{"formula": "otherwise H-covered Ge(110)", "case": "band of the Ge-H stretch of GeH bonded to four Ge (one mode per cell) at the reacting site after the step GeH3* → GeH* + H2(g) (at two bonded surface atoms (Ge-GeH3 and Ge-H)), 1.4 nm² cell", "xc": "rev-vdW-DF2", "remark": "not checked against measurements; the product may have lower forms", "IR intensity per cell with the field normal to the surface [km/mol]": 4.3}
{"formula": "amorphous SiO2 slab bearing 4.1 OH per square nanometer of surface", "case": "band of the Si-O stretch of O bonded to two Si (mixed with the O-Si stretch of SiH3 bonded to O; umbrella of SiH3 bonded to O; one mode per cell) at the reacting site before the step O-H* + O-SiH3* → (O)2SiH2* + H2 (earlier: SiH3(NiPr2) binds at O-H and loses NiPr2 as HNiPr2), slab model with a cell area of 1.5 nm²", "xc": "r2SCAN+rVV10", "remark": "not checked against measurements; one small patch, and a learned potential made the glass", "IR intensity per cell with the field normal to the surface [km/mol]": 28}
{"formula": "clean Si(111)-2×2 with adatoms", "case": "band of the symmetric C-H stretch of CH3 bonded to Si (one mode per cell) at the reacting site after the step SiH3CH3(g) → SiH2CH3* + H* (at an adatom and the nearest rest atom (bare Si and bare Si)), slab model with a cell area of 1.5 nm²", "xc": "rev-vdW-DF2", "remark": "not checked against measurements; the product may have lower forms", "IR intensity per cell with the field normal to the surface [km/mol]": 1.9}
{"formula": "ZnO(0001) (wurtzite, hydroxylated, bridging OH 5.6/nm²)", "case": "band of the O-H stretch of OH bonded to three Zn (one mode per cell) at the reacting site after the step O-H* + MoO2Cl2 → O-MoO2Cl* + HCl, slab model with a cell area of 1.1 nm²", "xc": "r2SCAN+rVV10", "remark": "not checked against measurements; the slab has an unscreened polarization field; the product may have lower forms", "IR intensity per cell with the field normal to the surface [km/mol]": 11}
{"formula": "HfO2(-111) (monoclinic, hydroxylated, terminal OH 2.3/nm², bridging OH 2.3/nm²)", "case": "band of the bend of OH bonded to two Hf (the highest in wavenumber of 4 such; one mode per cell) at the reacting site before the step (O)2HfCl2* + H2O → (O)2HfCl(OH)* + HCl (earlier: HfCl4 binds at O-H and loses Cl as HCl, then the grafted group loses Cl as HCl to another O-H), slab model with a cell area of 1.3 nm²", "xc": "PBEsol", "remark": "not checked against measurements; rough, from few k-points", "IR band intensity per simulation cell (sum over both field directions parallel to the surface) [km/mol]": 91}
{"formula": "(0001)-oriented β-Si3N4 with 6.0 NH2 and 6.0 NH surface species per nm²", "case": "band of the rock of NH2 bonded to Mo (one mode per cell) at the reacting site after the step N-MoCl4* + NH3 → N-MoCl3(NH2)* + HCl (earlier: MoCl5 binds at N-H and loses Cl as HCl; one surface proton had also moved), slab model with a cell area of 1.5 nm²", "xc": "rev-vdW-DF2", "remark": "not checked against measurements; the product may have lower forms", "IR intensity per cell with the field normal to the surface [km/mol]": 0.1}
{"formula": "(0001)-oriented α-Al2O3 with a hydroxylated surface (15.3 bridging OH sites/nm²)", "case": "band of the bend of OH bonded to two Al (the 2nd highest in wavenumber of 3 such; 2 modes per cell) at the reacting site before the step O-H* + HfI4 → O-HfI3* + HI, slab model with a cell area of 1.4 nm²", "xc": "rev-vdW-DF2", "remark": "not checked against measurements; less sure, as it couples to atoms that were held", "IR intensity per cell with the field normal to the surface [km/mol]": 4.0}